First-principles data

GeSi5(100) (space group I-4m2, #119), H-terminated 5.8 Å slab; HSE06@PBE; electron affinity χ 3.00 eV
In2AlP2As(11-20) (space group P3m1, #156), 8.2 Å thick layer; RPBE; VBM depth below vacuum 5.10 eV
MnPdTe2(10-10) (space group P-3m1, #164), 3.6 Å thick layer; DFT-PBEsol; WF 4.69 eV
SiGe3O8 (space group C2, #5); revPBE (remark: doubtful: it includes the strain energy of another functional's geometry); mixing energy relative to SiO2 and GeO2 in the P41212 structure 6.966 meV per atom
Ni2AuIn2 (space group P3m1, #156); DFT-PBEsol; second-order elastic constant C33 261.1 GPa; second-order elastic constant C44 36.08 GPa
InBNP(11-20) (space group R3m, #160), 6.8 Å thick layer; DFT-PBE; specific surface energy 0.82 J m-2
Sn2GeSeTe2 (space group P3m1), (11-20) surface, 4.3 Å film; HSE06@PBE; electron affinity χ 3.65 eV
CuIn5Se8 (space group I-4m2, #119), substitutional cadmium on the indium site (Cd_In) (6-fold site), 1 in every 10 substituted; DFT-PBEsol; DOS within ~0.4 eV of E_F 0.334 states/eV per atom
ScGeBiTe4 (space group R3m, #160); DFT (LDA); volume 28.8 Å³/atom
hcp zinc metal(0001) (space group P6_3/mmc, #194), 4.9 Å thick layer; DFT-PBE; nearest-neighbor distance averaged over all atoms 2.633 Å; film thickness t from the outermost nuclear positions 2.463 Å; smallest interatomic separation 2.633 Å
TiSnSi2S8 (space group P-42m, #111); PET-MAD-S 1.6+D3(BJ) (machine-learned potential); mixing energy relative to SnSiS4 and TiSiS4 in the P-4m2 structure -4.777 meV per atom
YHo3N4 (space group Pm-3m, #221); HSEsol; calculated band gap 0.49 eV
GaAlN2 (space group Cm, #8), substitutional germanium on the gallium site (Ge_Ga) (site 1 of 2), 1 in every 8 substituted; SevenNet-l3i5 (machine-learned potential); substitution energy 1.61 eV
GeSe, Sb substituting for Se in a sheet, under -1% of biaxial strain in its plane, 1 in 16; PBE+D3(BJ) (remark: doubtful); electron affinity χ 4.27 eV
CsCd4As3 (space group P4/mmm, #123), substitutional strontium on the cesium site (Sr_Cs), 1 in every 4 substituted; DFT (r2SCAN); a-axis lattice constant 4.539 Å; unit-cell parameter c 10.56 Å; mean distance between the dopant and its 20 nearest neighbours 4.101 Å; ΔV_atom/V_atom -3.596 %
hafnium zirconate (space group Pc, #7), substitutional titanium on the zirconium site (Ti_Zr), 1 in every 4 substituted; DFT-PBEsol; calculated maximum gap around the Fermi energy 2.988 eV; calculated electronic gap between occupied and empty levels 2.988 eV
NbMo3Te8 (space group Pm); PBE+D3(BJ); ΔH_f -0.30 eV atom⁻¹
PbGeCSi (space group R3m, #160); PET-OMat-S (machine-learned potential); second-order elastic constant C44 23.02 GPa; ν (Hill average) 0.278; polycrystalline longitudinal elastic wave velocity v_l 4.297 km/s; v_t (polycrystal) 2.382 km/s; Debye temperature from elastic wave velocities 288.9 K
B2NP (space group Cm); DFT-PBEsol; a-axis lattice constant 10.72 Å; lattice parameter b 2.874 Å; unit-cell parameter c 6.958 Å; lattice parameter β (conventional cell) 106.1 deg
zinc monosulfide (space group Cm, #8), substitutional cadmium on the zinc site (Cd_Zn) (site 2 of 5), 1 in every 15 substituted; HSE06@PBE; calculated maximum gap around the Fermi energy 3.273 eV; calculated electronic gap between occupied and empty levels 3.273 eV [experiment: undoped ZnS (phase not stated): band gap = 3.8 eV (direct)]
lithium osmate(11-20) (space group R-3c, #167), 10.2 Å thick layer; DFT-PBE (remark: doubtful: it includes the strain energy of another functional's geometry); specific surface energy 1.24 J m-2
lead(IV) fluoride (space group I4/mmm, #139), 2D form, 1-layer; DFT (LDA); electron affinity χ 7.97 eV
CoPt3Cu2 (space group P3m1, #156); optB88-vdW; DOS within ~0.4 eV of E_F 0.800 states/eV per atom; spin polarization ratio near the Fermi energy -34.93 %; largest single-site spin moment (m_max) 1.774 μB
Sc3In2N5 (space group R-3m), neutral In vacancy, 30-atom cell, from the pure elements; PET-OMat-S (machine-learned potential); defect formation energy 4.38 eV
YLaSi2O7 (space group C2); DFT-PBE (remark: doubtful: it includes the strain energy of another functional's geometry); ΔH_f -3.23 eV atom⁻¹
CdI2-type palladium ditelluride(10-10), 3.5 Å thick layer; MACE-MPA-0 (machine-learned potential); specific surface energy 0.17 J m-2
Pb2HfTiO6 (space group P4mm); DFT-PBEsol; a-axis lattice constant 5.630 Å; unit-cell parameter c 4.188 Å; mass per unit volume 9.216 g/cm3; nearest-neighbor distance averaged over all atoms 2.044 Å; avg. distance from Hf to its 6 NNs 2.075 Å
Mg6SiGe2(100) (space group Immm, #71), 9.1 Å thick layer; DFT-PBE; electron affinity χ 3.47 eV
Cu2GeSe3 (space group Cc), (010) surface, 17.9 Å film; DFT (LDA); VBM depth below vacuum 5.00 eV
Mn2CoNi (space group P4/mmm); MEAM (force field) (remark: doubtful: it relaxed to a cell whose proportions differ from the given one's by over 8%; without LO-TO splitting); maximum zone-center phonon frequency (no LO-TO splitting) 277 1/cm
FeNiB2(010) (space group Amm2, #38), 7.3 Å thick layer; CHGNet 0.3.0 (machine-learned potential); specific surface energy 1.56 J m-2
zinc telluride (space group F-43m, #216), substitutional aluminum on the zinc site (Al_Zn), with 3.7% aluminum; DFT-PBE; a-axis lattice constant 6.198 Å; mean distance between the dopant and its 4 nearest neighbours 2.688 Å; ΔV_atom/V_atom 0.916 %